indium arsenide InAs (F-43m), mode I cleavage on (111), cleavage between adjacent In and As planes spaced 2.65 Å apart by PBEsol on rescaled r²SCAN geometries (remark: not checked against measurements; may depend on the slab's thickness) → rigid work of separation (both faces together, unrelaxed) 2.13 J/m²
the bcc W(110) / about 5 Å of melt-quenched TiN / bcc W(110) junction, the lowest in energy of 3 small samples, listed from the bottom up, close-packed rows parallel by r²SCAN (remark: this method missed its lab check; a learned potential made the glass; the film has reacted with the leads) → rigid work of separation (at the weakest rigid cut) 5.19 J/m², relaxed work of separation (at the weakest rigid cut) 3.95 J/m², rigid work of separation (between the lower W and the TiN) 6.52 J/m², rigid work of separation (between the TiN and the upper W) 5.89 J/m²
CoAl intermetallic (Pm-3m), mode I cleavage on (111), cleavage between adjacent Al and Co planes spaced 0.81 Å apart by r²SCAN+rVV10 on r²SCAN geometries (remark: not checked against measurements; alternating moments, which are left out, would lower it) → rigid work of separation (both faces together, unrelaxed) 6.90 J/m², peak traction (in rigid separation, estimated at r2SCAN's peak opening) 40.7 GPa